Simulation summary

Q: What does hybrid DFT (HSE06) give for the (010) facet of monoclinic RbHgF2Br [P2_1/m, no. 11] (7.3 Å thin film)?
A: The calculated band gap is 4.0 eV.